optB88-vdW//rev-vdW-DF2 run on the reaction CHOH* → COH* + H* on Ni/Si-terminated NiSi(010) (axes b < a < c) (remark: the same calculation in rev-vdW-DF2 missed its lab check) finished: activation barrier from the adsorbed reactant = 1.04 eV
r2SCAN run on wurtzite Al0.75Sc0.25N doped with 16.7% La on the cation sites, relaxed lattice parameters and positions (zero stress), one Al28Sc12La8N48 SQS, no configurational averaging (remark: the same calculation in r2SCAN+rVV10 missed its lab check) finished: optical permittivity perpendicular to c = 5.65, optical permittivity along c = 5.76
r2SCAN ΔSCF on r2SCAN+rVV10 geometries run on gaseous propionic acid (EtCOOH), C atom (bonded to 3 H and C), molecule in vacuo finished: core-level C 1s binding energy (from the vacuum level, calibrated to one measured line) = 290.94 eV, core-level C 1s binding-energy shift (relative to C bonded to 4 H in gaseous CH4) = 0.10 eV, initial-state part of the C 1s shift (relative to C bonded to 4 H in gaseous CH4) = 0.51 eV, final-state (screening) part of the C 1s shift (relative to C bonded to 4 H in gaseous CH4) = -0.41 eV
r2SCAN+rVV10 run on free-standing (110) film of 3 cation layers cut from zinc blende (F-43m) GaN, hkl relative to a 4.5 Å × 4.5 Å × 4.5 Å cell, unpassivated (remark: not checked against measurements) finished: effective coordination number in cation layer 1 (counted from the surface, mean of both faces) = 2.9, effective coordination number in cation layer 2 (counted from the surface, mean of both faces) = 4.0
r2SCAN+rVV10 run on non-polar orthorhombic (Pbcn) HfO2 with Gd on 3.12% of the cation sites, Sc on 3.12% of the cation sites and compensating vacancies on 1.56% of the O sites, stress-free, one quasi-random Hf30GdScO63 cell finished: volume per cation site = 36.16 Å³
r2SCAN on HSE06 geometries run on 4H-silicon carbide, complex of an interstitial H atom and substitutional N on the C site, 4H polytype, charge +1, spin 1/2, on the quasi-cubic site of C, about Cs symmetry, nucleus: Si with 4 C at 1.88 to 1.89 Å, 3.99 Å from the atom with the most spin (remark: this charge is never the stable one) finished: net spin on the atom (in its Voronoi cell) = 0.014 electrons
HSE06 on r2SCAN geometries run on zinc(II) selenide (F-43m), 30° Shockley partial dislocation, b = 1/6⟨112⟩, ξ ∥ ⟨110⟩, (111) glide plane, most favourable core geometry identified, periodic array of dipoles with cores spaced 19 Å (remark: not checked against measurements) finished: line energy (core, elastic and stacking fault parts, mean of the Se and Zn cores) = 0.299 eV/Å
RPBE//rev-vdW-DF2 run on O3* on Ru(0001) at an acac precoverage of 2.5 nm⁻², 1.59 nm² cell, acac: acetylacetonate (remark: the same calculation in rev-vdW-DF2 missed its lab check on clean surfaces; includes a transfer of charge that depends on the cell, and is probably overstated; an adsorbed state may be short-lived; only a state on top of the layer, and a chemisorbed one may have been missed; it may split as it lands) finished: adsorption energy (negative if bound) = -0.67 eV
HISS run on near-interfacial V_O defect with one H atom added, a-Al2O3 on a-InGaZnO4, 0.6 Å from interface 1 on the amorphous Al2O3 side (remark: one site in one model; shallow levels aren't counted; the passivant doesn't stay bonded at the defect; its depth differs with its charge) finished: stable charge across the gap of amorphous InGaZnO4 = 3 e
r2SCAN run on Cu self-diffusion along the coincidence interface of Cu(111) with C-terminated 3C-SiC(-1-1-1), periodic interface cell with 13:9 surface cells, 13.9° between the lattices, SiC strain -1.4% × -1.4% (remark: this method missed its lab check; an idealized interface; may depend on the cell's width) finished: migration barrier of the Cu self-interstitial (along [-101]) = 0.52 eV, migration barrier of the Cu self-interstitial (along [1-21]) = 0.52 eV
r2SCAN ΔSCF on r2SCAN+rVV10 geometries run on hydroxylated monoclinic HfO2(-111), with 2.3 terminal OH and 2.3 bridging OH per nm², Si atom (bonded to 3 C and Cl) of intact adsorbed SiMe3Cl, coverage 0.76 per nm² (remark: its lab check passed, but had no case like this; at best metastable, as a reacted form is lower) finished: core-level Si 2p3/2 binding energy (from the vacuum level of the adsorbate-free surface, calibrated to one measured line) = 106.77 eV
rev-vdW-DF2 run on interstitial fluorine beneath the stepped Mo(321) surface, weakest-bound F at 5.4 atoms/nm² (3/cell), most stable subsurface site at depth ≤ 2.15 Å, others still adsorbed finished: vibrational frequency of F in the fixed host (lowest of three modes) = 251 cm⁻¹, vibrational frequency of F in the fixed host (middle of three modes) = 386 cm⁻¹, vibrational frequency of F in the fixed host (highest of three modes) = 544 cm⁻¹
r2SCAN+rVV10 run on a Si dangling bond (backed by three O) near the interface of SiO2 on the polar faces of 4H-SiC, 4.6 Å into the amorphous SiO2 from interface 1, the Si face, (0001), of 4H-SiC against SiO2, total charge 0, reaction: Si• + H2 → Si-H + H (remark: one path at one site in one model; the same calculation in HSE06 missed its lab check) finished: forward barrier = 0.45 eV, reverse barrier = 0.10 eV, reaction energy (final less initial state) = 0.35 eV
r2SCAN+rVV10 run on hydrogen-terminated 4H-SiC(0001) surface, neutral N atom on C's site, surface cell area 0.98 nm² (remark: this method missed its lab check) finished: segregation energy from the sixth atomic layer to the second atomic layer (negative if favourable) = -0.08 eV, segregation energy from the sixth atomic layer to the fourth atomic layer (negative if favourable) = 0.08 eV
r2SCAN+rVV10 run on ZrCl4 adsorbate on Si(111) with a complete Si–CH3 termination layer, not dissociated, surface concentration 0.87E14 cm-2 finished: deformation energy of the surface = 0.00 eV, deformation energy of the adsorbate = 0.01 eV, interaction energy of the deformed adsorbate and surface = -0.40 eV, nonlocal dispersion term of the adsorption energy = -0.27 eV, zero-point energy change on adsorption = 0.01 eV, highest harmonic wavenumber of the adsorbate = 422 cm-1
scalar-relativistic r2SCAN run on isolated neutral N–Se atom pair, lowest electronic state found, interaction energy divided by the bare nuclear Coulomb repulsion (remark: not checked against measurements) finished: screening function (0.125 Å apart) = 0.409, screening function (0.15 Å apart) = 0.353, screening function (0.2 Å apart) = 0.269, screening function (0.25 Å apart) = 0.214, screening function (0.3 Å apart) = 0.175, screening function (0.35 Å apart) = 0.140
PBEsol ΔSCF on r2SCAN+rVV10 geometries run on pristine Ir(111), O atom (bonded to C, and to Ir of the surface) of intact adsorbed EtCOOH, coverage = 0.98/nm2 (remark: its lab check passed, but had no case like this) finished: core-level O 1s binding energy (from the Fermi level, calibrated to one measured line) = 532.14 eV
ωB97M-V//ωB97X-D3(BJ) run on gas-phase dissociation SnH(OMe)2⁺ → Sn(OMe)2⁺ (rearranged) + H (remark: not checked against measurements) finished: dissociation energy at 0 K = 1.91 eV
ωB97M-V//PBE0-D3(BJ) run on gas-phase reaction SnH3(NH2) → SnH2 + NH3 (remark: not checked against measurements) finished: reaction enthalpy at 298 K = 65.6 kJ/mol, Gibbs energy of reaction at 298 K and 1 bar = 26 kJ/mol, Gibbs energy of reaction at 500 K and 1 bar = 0.0 kJ/mol, Gibbs energy of reaction at 700 K and 1 bar = -26 kJ/mol
LDA run on anatase-phase TiO2 with 2 Ga substituted for Ti and 1 O atom removed in a cell of 12 formula units, energetically most favorable arrangement found, stress-free (C2/m), referred to the ideal anatase cell with a ≤ b (remark: the same calculation in PBEsol on the r2SCAN+rVV10 structure missed its lab check) finished: optical permittivity along a = 6.10, optical permittivity along b = 5.68, optical permittivity along c = 5.73
r2SCAN run on amorphous In-Zn oxide (In:Zn = 1:1), O atom (bonded to 1 In and 3 Zn; 3.36 Å from the defect) at an O vacancy (charge +2; the missing O was bonded to 3 In and 1 Zn; nearest metals Zn at 2.1 Å, In at 2.2 Å, In at 2.5 Å, In at 2.7 Å and Zn at 3.4 Å) (remark: such values missed their lab check; a learned potential made the glass) finished: quadrupole coupling C_Q of ¹⁷O = 2.81 MHz, field-gradient asymmetry η = 0.44
LAK on r2SCAN geometries run on non-crystalline In-Ga oxide of metal composition In:Ga = 1:1, Ga atom (neighbours O at 1.85, 1.91, 1.93, 1.95 and 1.96 Å; nearest metal Ga at 2.94 Å; 2.54 Å from the defect) at interstitial H (charge +1; as a hydroxyl; nearest metals Ga at 2.5 Å, Ga at 2.6 Å, In at 2.7 Å, In at 3.0 Å and In at 3.0 Å) (remark: such values missed their lab check; a learned potential made the glass) finished: quadrupole coupling C_Q of ⁷¹Ga = 7.1 MHz, field-gradient asymmetry η = 0.89
RPBE on rescaled r2SCAN geometries run on copper dialuminide (I4/mcm), freestanding [001]-oriented nanowire, 1.72 nm in diameter,, 78 atoms/cell, cell formula Al52Cu26 (remark: this method missed its lab check on elements' work functions) finished: work function = 4.27 eV
rev-vdW-DF2 run on AlMe2Cl adsorbed on Cu(100), with half a layer of Cl in fourfold hollows (c(2×2)), not dissociated, surface concentration 0.99E14 cm-2 (remark: not checked against measurements) finished: adsorption energy (against half a free [AlMe2Cl]2 molecule) = 0.13 eV
HSE06 run on polar orthorhombic (space group No. 29) HfO2 co-substituted with La (3.12% of cation sites) and Sc (3.12% of cation sites) plus compensating O-site vacancies (1.56% of O sites), relaxed lattice parameters and positions (zero stress), one Hf30LaScO63 SQS, no configurational averaging (remark: not checked against measurements) finished: mean optical permittivity = 4.40
PBEsol + Landauer transport run on Σ33 (714)[11-2] symmetric tilt grain boundary in bcc Ta (remark: the same calculation in r2SCAN missed its lab check) finished: specific resistance = 0.999 fΩ m², mean electron reflection probability = 64.0 %, Landauer conductance per area = 0.6406 ×10¹⁵ S/m²
r2SCAN on r2SCAN+rVV10 geometries run on Mg in place of Al at the 180° domain wall on (10-10) in wurtzite AlN, the zigzag inversion boundary IDB*, charge -1, one defect per 185 Å² of wall, wall moving held flat (remark: not checked against measurements) finished: barrier for the same area of wall without the defect = 6.017 eV
DD-PBE0 run on N on O's site in amorphous InGaZnO4 of low density (5.24 g/cm³), mean over sites, Fermi level at the conduction band minimum, against ½N2 and ½O2 (remark: a learned potential made the glass; not checked against measurements, and a related check on crystals missed; a single hole may be bound too weakly) finished: formation energy (charge 0) = 4.61 eV
HSE06 run on HZO (Pc), complex of an interstitial H atom and substitutional C on the O site, polar orthorhombic phase, Hf and Zr in alternate (001) planes, charge 0, spin 1/2, on the O site with 2 Hf and 1 Zr at a mean 2.11 Å, about C1 symmetry, nucleus: O with 2 Hf at 2.04 to 2.19 Å and 1 Zr at 2.14 Å, 2.63 Å from the atom with the most spin (remark: this charge is never the stable one) finished: isotropic ¹⁷O hyperfine coupling a = -20.9 MHz, axial ¹⁷O hyperfine coupling b (A∥ = a + 2b) = -8.58 MHz, quadrupole coupling eQVzz/h of ¹⁷O = 1.45 MHz, field-gradient asymmetry η = 0.46, net spin on the atom (in its Voronoi cell) = 0.052 electrons, net s spin on the atom (in its PAW sphere) = 0.003 electrons
PBEsol run on wurtzite AlN alloyed with Mg and Ta at 25% and 12.5% of the cation sites, respectively, relaxed lattice parameters and positions (zero stress), one Al30Mg12Ta6N48 SQS, no configurational averaging (remark: the same calculation in r2SCAN+rVV10 missed its lab check) finished: electromechanical coupling kt² = 17.1 %
r2SCAN+rVV10 run on glassy Na2Si2O5, reaction Na-O + H2O → Na-OH + H-O of one molecule with one Na-O bond, at a representative 2.33 Å Na–O bond, with the attacked Na coordinated by 5 O, and the leaving O by 1 Si and 3 Na at 94°, 101° and 113° to that bond (remark: barely checked against measurements; a learned potential made the glass; other bonds change too; probably about 0.2 eV too low, to judge by coupled cluster on molecules; the search is unsure in glasses with a metal; the attacked bond doesn't fully break) finished: transition-state energy (relative to the free gas and the empty glass) = 0.51 eV, activation barrier (from the molecule's lowest state beside the bond) = 1.39 eV
r2SCAN+rVV10 run on molybdenite (molybdenum(IV) sulfide) (P6_3/mmc), substitutional Pd on the Mo site (remark: this charge state isn't settled) finished: Bader charge of the Pd atom (defect charge 0) = 0.34 e, Bader charge of the Pd atom (defect charge -2) = 0.35 e